DFT results

When NbMn2As [Fm-3m] is calculated with DFT (PBE), the formation enthalpy is -0.08 eV per atom. We ran DFT (PBE) on NaGeSbO$_5$ [C2/c] and found that its formation enthalpy is -1.60 eV per atom. We ran DFT (r2SCAN) on Fe$_3$RuSi$_4$ [Cmmm] and found that its formation enthalpy is -0.32 eV per atom. When FeRe$_2$O$_8$ (iron(II) perrhenate) [C2/m] is calculated with r2SCAN+U+rVV10, the formation enthalpy is -1.77 eV per atom. When MgV2N4 [P-3m1] is calculated with r2SCAN+rVV10, the formation enthalpy is -0.94 eV per atom. We ran DFT (r2SCAN) on L21 Co$_2$CrAl and found that its formation enthalpy is -0.20 eV per atom. When HoV$_2$B$_6$ [P6/mmm] is calculated with DFT (PBE), the formation enthalpy is -0.71 eV per atom. We ran DFT (r2SCAN) on HAsO$_3$ (metaarsenic acid) [P1] and found that its formation enthalpy is -1.15 eV per atom. We ran DFT (PBE) on LiGd$_2$TaO$_6$ [P2$_1$/c] and found that its formation enthalpy is -3.09 eV per atom. We ran r2SCAN+rVV10 on Tl$_2$AgVS$_4$ [C2/c] and found that its formation enthalpy is -0.66 eV per atom. We ran r2SCAN+rVV10 on Hf(SeO3)2 [P21/c] and found that its formation enthalpy is -1.81 eV per atom. We ran DFT (r2SCAN) on Cd$_2$CrOsO$_6$ [R3] and found that its formation enthalpy is -1.51 eV per atom. We ran DFT (r2SCAN) on CsCuF$_4$ [P4/mbm] and found that its formation enthalpy is -2.20 eV per atom. When NiGeP2 [P-1] is calculated with DFT (PBE), the formation enthalpy is -0.25 eV per atom. We ran DFT (r2SCAN) on Li4YCuSn2 [R3m] and found that its formation enthalpy is -0.43 eV per atom. We ran HSEsol on Rb$_2$AgPtBr$_6$ [I4/mmm] and found that its formation enthalpy is -1.00 eV per atom.